Computed values

1. cubic CsBr(110) grown on fluorite CaF2(110): r2SCAN+rVV10 with HSE06 band edges valence offset (film less substrate) 2.60 eV, conduction offset (film less substrate) -1.33 eV